Simulation summary

Task: estimate the DFT (r2SCAN) result for Ga6P2AsSb3 (P3m1).
Answer: cell volume per atom 24.9 A^3/atom